{"formula": "gallium arsenide (GaAs)", "sg": "F-43m", "case": "ordered alloy with Ge on 1 of 8 Ga sites, neutral Ga7GeAs8 cell of symmetry F-43m, in tension along [111], other stresses relaxed", "xc": "DFT (r2SCAN)", "strain energy at 1% tensile strain [meV atom⁻¹]": 0.6, "strain energy at 2.5% tensile strain [meV atom⁻¹]": 3.8, "strain energy at 5% tensile strain [meV atom⁻¹]": 16.5, "strain energy at 7.5% tensile strain [meV atom⁻¹]": 37.6, "strain energy at 10% tensile strain [meV atom⁻¹]": 66.1, "strain energy at 12.5% tensile strain [meV atom⁻¹]": 100.5}
{"formula": "Si", "sg": "Fd-3m", "case": "ordered alloy with Sn on 1 of 16 Si sites, neutral Si15Sn cell of symmetry F-43m, in shear on (111) along [11-2], other stresses relaxed", "xc": "DFT (r2SCAN)", "E_strain at shear strain γ = 1.4% [meV atom⁻¹]": 0.7, "E_strain at shear strain γ = 3.5% [meV atom⁻¹]": 4.4, "E_strain at shear strain γ = 7% [meV atom⁻¹]": 17.0, "E_strain at shear strain γ = 10.5% [meV atom⁻¹]": 36.6, "E_strain at shear strain γ = 14% [meV atom⁻¹]": 62.0, "E_strain at shear strain γ = 17.5% [meV atom⁻¹]": 91.8}
{"formula": "GaN", "sg": "P63mc", "case": "ordered alloy with Al on 1 of 6 Ga sites, wurtzite structure, neutral Ga5AlN6 cell of symmetry P31m, in tension along [0001], other stresses relaxed", "xc": "DFT (r2SCAN)", "strain energy at 1% tensile strain [meV atom⁻¹]": 1.3, "strain energy at 2.5% tensile strain [meV atom⁻¹]": 7.9, "strain energy at 5% tensile strain [meV atom⁻¹]": 31.1, "strain energy at 7.5% tensile strain [meV atom⁻¹]": 68.3, "strain energy at 10% tensile strain [meV atom⁻¹]": 117.4, "strain energy at 12.5% tensile strain [meV atom⁻¹]": 174.8}
{"formula": "tantalum (Ta)", "sg": "Im-3m", "case": "in shear on (110) along [001], other stresses relaxed", "xc": "DFT (r2SCAN)", "remark": "past the first instability in r2SCAN", "E_strain at shear strain γ = 17.5% [meV atom⁻¹]": 107.2, "E_strain at shear strain γ = 21% [meV atom⁻¹]": 153.4, "E_strain at shear strain γ = 24.5% [meV atom⁻¹]": 208.2, "E_strain at shear strain γ = 28% [meV atom⁻¹]": 272.2, "E_strain at shear strain γ = 31.5% [meV atom⁻¹]": 344.3, "E_strain at shear strain γ = 35% [meV atom⁻¹]": 410.5}
{"formula": "ruthenium monosilicide (RuSi)", "sg": "Pm-3m", "case": "in tension along [111], other stresses relaxed", "xc": "DFT (r2SCAN)", "strain energy at 1% tensile strain [meV atom⁻¹]": 0.8, "strain energy at 2.5% tensile strain [meV atom⁻¹]": 4.9, "strain energy at 5% tensile strain [meV atom⁻¹]": 19.3, "strain energy at 7.5% tensile strain [meV atom⁻¹]": 41.6}
{"formula": "tantalum nitride (TaN)", "sg": "P-6m2", "case": "WC-type structure, in compression along [2-1-10], other stresses relaxed", "xc": "DFT (r2SCAN)", "strain energy at 0.8% compressive strain [meV atom⁻¹]": 1.3, "strain energy at 2% compressive strain [meV atom⁻¹]": 8.5, "strain energy at 4% compressive strain [meV atom⁻¹]": 36.2, "strain energy at 6% compressive strain [meV atom⁻¹]": 86.6, "strain energy at 8% compressive strain [meV atom⁻¹]": 162.9, "strain energy at 10% compressive strain [meV atom⁻¹]": 268.9}
{"formula": "molybdenum (Mo)", "sg": "Im-3m", "case": "in compression along [100], other stresses relaxed", "xc": "DFT (r2SCAN)", "strain energy at 0.8% compressive strain [meV atom⁻¹]": 1.3, "strain energy at 2% compressive strain [meV atom⁻¹]": 8.3, "strain energy at 4% compressive strain [meV atom⁻¹]": 34.6, "strain energy at 6% compressive strain [meV atom⁻¹]": 80.4, "strain energy at 8% compressive strain [meV atom⁻¹]": 146.0, "strain energy at 10% compressive strain [meV atom⁻¹]": 227.6}
{"formula": "gallium oxide (Ga2O3)", "sg": "C2/m", "case": "β-gallia-type structure, axes b < c < a, β = 104°, in tension along [001], other stresses relaxed", "xc": "DFT (r2SCAN)", "strain energy at 1% tensile strain [meV atom⁻¹]": 0.7, "strain energy at 2.5% tensile strain [meV atom⁻¹]": 4.7, "strain energy at 5% tensile strain [meV atom⁻¹]": 18.3, "strain energy at 6.2% tensile strain [meV atom⁻¹]": 27.8, "strain energy at 7.5% tensile strain [meV atom⁻¹]": 38.8, "strain energy at 7.8% tensile strain [meV atom⁻¹]": 41.4}
{"formula": "nickel monoaluminide (NiAl)", "sg": "Pm-3m", "case": "in compression along [100], other stresses relaxed", "xc": "DFT (r2SCAN)", "remark": "past the first instability in r2SCAN", "strain energy at 12% compressive strain [meV atom⁻¹]": 106.8, "strain energy at 14% compressive strain [meV atom⁻¹]": 162.7, "strain energy at 16% compressive strain [meV atom⁻¹]": 239.6, "strain energy at 18% compressive strain [meV atom⁻¹]": 342.0, "strain energy at 20% compressive strain [meV atom⁻¹]": 475.4, "strain energy at 22% compressive strain [meV atom⁻¹]": 645.3}
{"formula": "germanium (Ge)", "sg": "Fd-3m", "case": "ordered alloy with Si on 1 of 2 Ge sites, neutral GeSi cell of symmetry F-43m, in tension along [111], other stresses relaxed", "xc": "DFT (r2SCAN)", "strain energy at 15% tensile strain [meV atom⁻¹]": 207.5, "strain energy at 17.5% tensile strain [meV atom⁻¹]": 265.1, "strain energy at 20% tensile strain [meV atom⁻¹]": 323.2, "strain energy at 22.5% tensile strain [meV atom⁻¹]": 379.0}
{"formula": "ruthenium aluminide (RuAl)", "sg": "Pm-3m", "case": "in uniaxial strain normal to (110), lateral lattice held", "xc": "DFT (r2SCAN)", "remark": "run without spin, though a magnetic state lies lower at the highest stress; past the first instability in r2SCAN", "strain energy at 18% tensile strain [meV atom⁻¹]": 340.5, "strain energy at 21% tensile strain [meV atom⁻¹]": 433.8, "strain energy at 24% tensile strain [meV atom⁻¹]": 530.2, "strain energy at 27% tensile strain [meV atom⁻¹]": 627.5, "strain energy at 30% tensile strain [meV atom⁻¹]": 724.0, "strain energy at 33% tensile strain [meV atom⁻¹]": 818.0}
{"formula": "copper (Cu)", "sg": "Fm-3m", "case": "in shear on (111) along [11-2], other stresses relaxed", "xc": "DFT (r2SCAN)", "E_strain at shear strain γ = 15.8% [meV atom⁻¹]": 19.8, "E_strain at shear strain γ = 17.5% [meV atom⁻¹]": 22.7}